DFT results

melt-quenched amorphous InGaZnO4 (quench rate 270 K/ps), In atom (with a share of the trapped electrons; neighbours O at 2.05, 2.13, 2.26 and 2.32 Å; nearest metal In at 2.76 Å; 2.5 Å from the defect) at interstitial H (charge -1; as a hydroxyl; nearest metals In at 2.5 Å, In at 2.5 Å, In at 2.8 Å, Zn at 2.8 Å and In at 3.0 Å); r2SCAN ΔSCF (remark: not checked against measurements; a learned potential made the glass; metals trap two of the electrons, and in HSE06 such forms are almost never as stable as charge +1; without the cell's charged background, about 0.2 eV higher per unit of positive charge); In 3d BE shift vs. mean In BE of the defect-free film: -0.39 eV